Compound & Case & Method & Remark & ΔE$_r$ for forming the adsorbed products from the non-interacting reactants, with the surface annealed [eV] \\
\hline
bare Cu(111) slab & reaction Mo(NMe2)4 → C8H23MoN4* + H* (by C-H scission; Mo(NMe2)4 = tetrakis(dimethylamido)molybdenum), supercell area of 0.88 nm² & RPBE//r2SCAN+rVV10 & not checked against measurements & 2.44 \\